At the LDA on r²SCAN+rVV10 geometries level, a free-standing (-111) slab of monoclinic (P21/c) ZrO2 with 6 cation layers (bare, doped with 1 Ge for Zr per 44 Å² cell, dopants in the outermost cation layer) (remark: the same calculation in r2SCAN+rVV10 missed its lab check) shows a segregation energy from the film's middle (negative if favorable) of -0.504 eV per Ge.

According to PBEsol on r²SCAN+rVV10 geometries, a free-standing (-111) slab of monoclinic (P21/c) Hf0.5Zr0.5O2 with 6 cation layers (Hf and Zr in alternate planes, bare, doped with 1 Ge for Hf per 44 Å² cell, dopants in the second cation layer) (remark: the same calculation in r2SCAN+rVV10 missed its lab check) has a segregation energy from the film's middle (negative if favorable) of -0.032 eV per Ge.